DFT results

r2SCAN run on Zr₂AlN MAX phase, Cuᵢ finished: binding energy (BE) of one additional Cu atom = 0.42 eV, lattice volume expansion due to a single copper interstitial = 5.5 Å³, Δμ_tot of the cell upon incorporation of a single Cu atom = 0.00 μ_B
r2SCAN run on L12-ordered Cu₃Ag, Cuᵢ finished: binding energy (BE) of one additional Cu atom = -1.16 eV, lattice volume expansion due to a single copper interstitial = 17.7 Å³, Δμ_tot of the cell upon incorporation of a single Cu atom = 0.00 μ_B
r2SCAN run on KNdO₂ in R3̄m, Cuᵢ (remark: in a cell of 12 atoms) finished: binding energy (BE) of one additional Cu atom = -3.49 eV, lattice volume expansion due to a single copper interstitial = 19.7 Å³
r2SCAN run on β-cadmium diphosphide, Cuᵢ (remark: may include the filling of a band) finished: binding energy (BE) of one additional Cu atom = -1.95 eV
r2SCAN run on c-trizirconium tetranitride in I4̄3d, Cuᵢ (remark: may include the filling of a band) finished: binding energy (BE) of one additional Cu atom = -5.33 eV
r2SCAN run on yttrium cyanamide in C2/m, Cuᵢ (remark: may include the filling of a band) finished: binding energy (BE) of one additional Cu atom = -2.46 eV